{"formula": "cesium indium gallium telluride Cs2InGaTe4", "sg": "Cc, no. 9", "xc": "r²SCAN+rVV10", "modulus of rigidity [GPa]": 7, "Young's modulus E [GPa]": 19}
{"formula": "Cs3MnO3", "sg": "P21/c", "xc": "r²SCAN+U", "magnetic moment [μB/atom]": 0.0}
{"formula": "Ba4LaO5", "sg": "I4", "xc": "isotropic Eliashberg theory in r²SCAN", "r2SCAN superconducting transition temperature from isotropic Eliashberg theory including any spin-orbit correction [K]": 0.0}
{"formula": "MgNi3O6", "sg": "C2/m", "xc": "r2SCAN", "volumetric mass density [g cm⁻³]": 4.86, "energy of cohesion [eV per atom]": 4.66, "density of states at the Fermi energy [per eV per atom]": 0.414}